Simulation summary

At the PET-OMat-S (machine-learned potential) level, HfTiMnNi (P4mm) shows a formation energy of -0.36 eV/atom.
According to DFT (PBEsol), Pb3SnO (Pm-3m) has a D(E) averaged from about 0.4 eV below to about 0.4 eV above EF of 0.283 states/eV per atom.